Computed values

Calculations on Si5C3 [P-43m] (+1.5% biaxial strain in the (001) plane) with PBE yield an elastic strain energy of 4.867 meV per atom and an avg. in-plane stress (+ = tension) of 4.385 GPa. Calculations on In2TeS [Fmmm] (+2% biaxial strain parallel to (100), zero out-of-plane strain) with PET-MAD-S 1.6 (machine-learned potential) yield an elastic strain energy of 3.147 meV per atom and an avg. in-plane stress (+ = tension) of 0.810 GPa. Calculations on ZrN (zirconium nitride) [P63/mmc] (shear strain of +2.25% between the [11-20] and [0001] directions) with PET-OMat-S (machine-learned potential) yield an elastic strain energy of 2.203 meV per atom and a shear stress of 2.572 GPa. Calculations on alpha-Ta2C [P-3m1] ((0001) biaxial strain, ε = -2.4%) with r2SCAN (remark: doubtful: it includes the strain energy of another functional's geometry) yield an elastic strain energy of 43.57 meV per atom.